Calculated properties

* ZrCu3NiGa [R3m]: DFT-PBEsol (remark: doubtful: the cell and its end members may not have kept one structure) ΔH_mix relative to ZrNi4Ga (F-43m) and ZrCu4Ga (F-43m) -40.96 meV per atom